Simulation summary

crystal	space group	system	functional	computed band gap Eg [eV]
hexagonal ScAg3Zn2	P6_3/mmc, No. 194	(10-10) slab, 11.6 Å film	DFT-PBEsol	0.00
orthorhombic WSeTe	Pmmn, No. 59	-	DFT-HSE06	1.31
Y2RhSi2	-	(100) film, about 13 Å thick (on the ordered crystal's own axes), with Sc for the outermost Y	AM05	0.00
cubic cesium hexafluoroscandate	Fm-3m, No. 225	-	DFT-HSE06	8.25
monoclinic Hf5TiN5	C2/m, No. 12	(100) slab, 14.1 Å film	DFT-HSE06	0.00
Mn3Ga4	R-3m	(10-11) surface, 3.5 Å film	HISS	0.00
monoclinic MnGeCl4	C2/m, No. 12	free-standing 2D crystal, 2 layers	rVV10	1.92
Mg2AuAg	-	(110) slab, about 9 Å thick, with Cd for the outermost Ag	HSEsol	0.00
tetragonal CeOsSi3	I4mm, No. 107	(100) slab, 8.3 Å film	DFT-HSE06	0.00
orthorhombic In2SnGeGa2Te6	Amm2, No. 38	-	HISS	0.00
hexagonal Ni3In2	P6_3/mmc, No. 194	(10-10) slab, 9.0 Å film	DFT-HSE06	0.00
orthorhombic Zn2SnGeN4	Pmn2_1, No. 31	-	AM05	0.81
La2Fe2Al2C	C2/m	(010) surface, 10.5 Å film	DFT-PBEsol	0.00
orthorhombic scandium(III) telluride	Immm, No. 71	(010) slab, 17.3 Å film	HISS	1.31
tetragonal DyAu2Al2	P4/nmm, No. 129	-	DFT (LDA)	0.00
tetragonal Ag2Cu7	I4/mmm, No. 139	(101) slab, 10.9 Å film	DFT (LDA)	0.00